compound, case, functional, remark, shortest bond from adsorbate Cl to surface Ti [Å]
adsorbed TiCl₄ on the clean (001) surface of C54-TiSi₂, "coverage 0.64 per nm², reacted: split into TiCl3 (on Si and Ti) and Cl (on Ti), 1 Ti-Cl bond opened", optB88-vdW, "the thin slab distorts; the surface is metastable, as it has a lower form", 2.28